Simulation summary

Crystal	Symmetry	System	Method	Remark	Result
a-TiO2 with an OH site density of 4.1 sites/nm²	-	reaction MoCl5 → MoCl4* + Cl* at a full inhibitor layer of trimethoxy(propyl)silane (bound by Si(nPr)(OMe)3 + H* → SiC5H13O2* + CH4O; 2.0 per nm²), 1.46 nm² periodic slab model	HSE06-D3(BJ)//r2SCAN+rVV10	not checked against measurements; one patch of a glass that a learned potential made	reaction energy (from the separated reactants to the adsorbed products) -1.92 eV
the second transition state in the aqueous cleavage of the Si-N bond of Si(NHSiH3)2F-NHSiH3 (a cluster model of silicon nitride) by NH3	-	3 further explicit waters, etchant at 1 mol/L, associative path; at this point: H transfer	ωB97M-V/SMD//B3LYP-D4	-	Si-N Wiberg bond order (bond to the leaving group) 0.54; intrinsic atomic orbital charge on the central Si 1.76 e; intrinsic atomic orbital charge on the leaving N -1.09 e
α-cristobalite SiO2(101) with 4.9 single silanols per nm²	-	band of the antisymmetric Si-O stretch of O bonded to two Si (one mode per cell) at the reacting site before the step O-SiH2I* + H2O → O-SiH2(OH)* + HI (earlier: SiH2I2 binds at O-H and loses I as HI), 1.6 nm² cell	DFT (PBEsol)	not checked against measurements; rough, from few k-points	infrared intensity (per cell, summed over both in-plane directions) 150 km/mol
Cu	No. 225	free-standing 3.03 nm thick (110) film, at 300 K, for charge transport in the [1-10] direction in a slab of 24 atomic planes	RPBE on rescaled r2SCAN geometries	not checked against measurements	ballistic conductance per width (Fermi level shifted by -0.2 eV) 44.1 G₀/nm; ballistic conductance per width (Fermi level shifted by -0.1 eV) 44.1 G₀/nm; ballistic conductance per width (Fermi level shifted by +0.1 eV) 44.3 G₀/nm; ballistic conductance per width (Fermi level shifted by +0.2 eV) 45.2 G₀/nm
an isolated pair of neutral He and Be atoms	-	lowest electronic state found, spin-unrestricted	scalar-relativistic r2SCAN	-	net number of unpaired spins (0.25 Å apart) 0.00; net number of unpaired spins (0.3 Å apart) 0.00; net number of unpaired spins (0.35 Å apart) 0.00; net number of unpaired spins (0.4 Å apart) 0.00; net number of unpaired spins (0.45 Å apart) 0.00; net number of unpaired spins (0.5 Å apart) 0.00
gas-phase ion-pair dissociation e⁻ + BH2(OH) → BH(OH)⁺ + H⁻ + e⁻	-	-	CCSD(T)//ωB97X-D3(BJ)	not checked against measurements	thermochemical threshold energy at 0 K 10.66 eV
clean NiAl(110) surface after uptake of 4.3 Br atoms/nm²	-	removal of one surface atom as AlBr3(g), in-plane supercell area: 0.92 nm2	RPBE//r2SCAN+rVV10	not checked against measurements; an upper bound	removal energy (at the easiest site found, with any ligands taken from the surface) 1.56 eV
gas-phase reaction SiH3(NEt2) + H2O → SiH3(OH) + HNEt2	-	-	transition-state theory on ωB97M-V//PBE0-D3(BJ)	not checked against measurements; the barrier from the reactants' complex may be much higher	log10 of the rate per molecule in s⁻¹ under 100 Pa of the co-reactant (200 °C) -5.7; log10 of the rate per molecule in s⁻¹ under 100 Pa of the co-reactant (300 °C) -4.4; log10 of the rate per molecule in s⁻¹ under 100 Pa of the co-reactant (400 °C) -3.5
ring-opening step cyclo[CCHCHCHCHCH]* -> CHCHCHCHCHC* on the Ni(111) surface	-	-	harmonic transition-state theory on r2SCAN+rVV10//rev-vdW-DF2	the same calculation in rev-vdW-DF2 missed its lab check on barriers	log10 of the forward rate constant in s⁻¹ (200 °C) 5.7; log10 of the forward rate constant in s⁻¹ (300 °C) 7.0; log10 of the forward rate constant in s⁻¹ (400 °C) 7.9; log10 of the backward rate constant in s⁻¹ (300 °C) 7.3
TiAl3	No. 139	interstitial H (H_i), other low-energy H position, 3 Al + 2 Ti coordination, distance to nearest ideal Al site 1.72 Å	r2SCAN meta-GGA	-	vibrational energy ħω of H in the fixed host (lowest of three modes) 74 meV; vibrational energy ħω of H in the fixed host (middle of three modes) 112 meV; vibrational energy ħω of H in the fixed host (highest of three modes) 172 meV
aqueous cleavage of the Si-Si bond of SiH2(OH)-SiH2CH3 (a cluster model of carbon-doped silicon) by F⁻	-	3 extra explicit H2O, [etchant] = 1 M, associative pathway	PBE0-D3(BJ)/SMD//B3LYP-D4	this method missed its lab check	Gibbs energy barrier at 25 °C (largest rise from the reactants or any minimum reached first) 86.4 kJ/mol; log10 of the Eyring rate per bond in s⁻¹ (25 °C, 1 mol/L of etchant) -2.4
gaseous Ru(PhEt)	-	PhEt: ethylbenzene	ωB97M-V//ωB97X-V	the singlet is spin-contaminated, so the true gap may be twice this	energy of the singlet relative to the triplet 33.5 kJ/mol
cyclic CH2CH2CH2CH2CH2CH2 adsorbed on the Rh(111) surface	-	-	r2SCAN+rVV10//rev-vdW-DF2	the same calculation in rev-vdW-DF2 missed its lab check on binding energies; the slab's lower magnetic state isn't used	harmonic free energy of adsorption at 10 Pa (200 °C) 0.13 eV; harmonic free energy of adsorption at 10 Pa (300 °C) 0.36 eV; harmonic free energy of adsorption at 10 Pa (400 °C) 0.59 eV
Ti vacancy in a stack of monoclinic ZrO2(010) between TiN(001) electrodes with 5.5 more O per nm²	-	outermost electrode layer at interface 1, site coordinated by 5 N + 1 O, 9.2×10¹³ cm⁻²	r2SCAN meta-GGA	one site in one model; only its sign was checked against measurements	shift of the electron barrier (positive if the effective work function rises) -0.01 eV
isolated Cu adatom on Ru(0001) whose top layer contains Ni at a fraction of 1/4	-	-	transition-state theory on r2SCAN+rVV10	not checked against measurements; the program warned about an electronic state; the added element's arrangement is assumed; only a scale, as the barrier is under 3 kT	rate per path of hopping in the easiest direction (400 °C) 1.4e+11 s⁻¹
cassiterite (SnO2)	-	vacancy-Nb pair (Vac_Sn–Nb_Sn), charge -3, atom: O with 1 Nb at 1.82 Å and 1 Sn at 2.00 Å, 1.8 Å from the defect	HSE06 ΔSCF on r2SCAN geometries	such values missed their lab check	core-level O 1s binding-energy shift (relative to the perfect crystal) -1.47 eV